formula, symmetry, case, functional, remark, result
GaMg₂Li, Fm-3m, -, PBEsol + Boltzmann transport with electron-phonon scattering, the same calculation in r2SCAN missed its lab check on Hall coefficients for a constant mean free path, "ordinary RH at 295 K (low-field limit, negative if electron-like) 3.97 ×10⁻¹⁰ m³/C; phonon-limited Hall mobility μH at 295 K 16 cm²/Vs"
S_ad on free-standing ML phosphorene, -, -, hybrid DFT (HSE06), not checked against measurements, formation energy of the neutral defect relative to α-S 0.04 eV
lone K atom on a substrate-free pristine 1T-PtS₂ single layer, -, -, rev-vdW-DF2 on r²SCAN+rVV10 geometries, the same calculation in r2SCAN+rVV10 missed its lab check, "E_bind at the most favourable binding site, free-atom reference, positive when bound 2.01 eV; transition-state energy for penetration relative to the free atom 4.06 eV"
monoclinic (P21/c) HfO2 with Ce on 6.25% of the cation sites, -, "clamped to the polar phase's (001) plane at 0% biaxial strain, in its own lowest orientation, one quasi-random Hf30Ce2O64 cell", r²SCAN+rVV10, -, "average dynamical charge of Ce, Born (transverse) 5.47 e; average dynamical charge of Hf, Born (transverse) 5.17 e; average dynamical charge of O, Born (transverse) -2.59 e"